Computed values

At the DFT-r2SCAN level, Cd2SnSiAs4 in I-42m (remark: without LO-TO splitting) shows a highest zone-center phonon of 390 cm⁻¹.
According to MS2, YGa$_3$Al$_2$ in P$\bar{3}$m1 has a volume of 18.4 Å³ per atom.